Calculated properties

PdV₂O₆ [#2], temperature: 300 by r2SCAN+U -> largest eigenvalue of κ_lat (r2SCAN+U, phonon BTE, T = 300 K) 10.62 W/m-K, directionally averaged isotopically pure lattice thermal conductivity κ_lat at room temperature from the Boltzmann transport equation with r²SCAN+U 8.03 W/m-K, Γ_4ph/Γ_total of heat-carrying phonons at room temperature (r2SCAN+U, BTE) 8.2 %, phonon mean free path at 50% cumulative lattice thermal conductivity at room temperature (BTE, r2SCAN+U) 12.0 nm, a-axis lattice thermal conductivity κ_lat at room temperature (r2SCAN+U, phonon BTE) 8.97 W/m-K, b-axis κL at room temperature from the phonon BTE with r2SCAN+U 9.77 W/m-K
Fe₂Ti₂O₇ [#2], temperature: 300 by r2SCAN+U (remark: without scattering by spins) -> largest eigenvalue of κ_lat (r2SCAN+U, phonon BTE, T = 300 K) 7.18 W/m-K, directionally averaged isotopically pure lattice thermal conductivity κ_lat at room temperature from the Boltzmann transport equation with r²SCAN+U 6.19 W/m-K, a-axis lattice thermal conductivity κ_lat at room temperature (r2SCAN+U, phonon BTE) 5.97 W/m-K, b-axis κL at room temperature from the phonon BTE with r2SCAN+U 5.94 W/m-K, lattice thermal conductivity along the c axis at room temperature (BTE, r2SCAN+U) 6.28 W/m-K